Calculated properties

## monoclinic Zr4CoPdAs2 in Pm, #6
r²SCAN results
average Bader volume of Zr: 15.0 Å3
average Bader volume of Co: 19.1 Å3
average Bader volume of Pd: 23.0 Å3
average Bader volume of As: 22.7 Å3

## orthorhombic Ag4ZnGa in Pnma, #62
r²SCAN results
average Bader volume of Ag: 17.4 Å3
average Bader volume of Zn: 13.5 Å3
average Bader volume of Ga: 15.2 Å3